Calculated properties

| Compound | System | Functional | ⁶⁹Ga quadrupole coupling constant [MHz] | Nuclear quadrupole coupling asymmetry η | Integrated spin magnetization in the atom's Voronoi volume [electrons] | s-orbital spin population in the atom's PAW sphere [electrons] | l = 1 component of the spin population in the atom's PAW sphere [electrons] | d-projected spin magnetization within the atom's PAW sphere [electrons] |
|---|---|---|---|---|---|---|---|---|
| GaN | Au_Ga center, charge +1, spin 3/2, about C3v symmetry, nucleus: Ga with 4 N at 1.93 to 1.96 Å, 3.25 Å from the atom with the most spin, mean of 3 alike | HSE06 | 13.2 | 0.39 | 0.002 | -0.003 | -0.003 | 0.007 |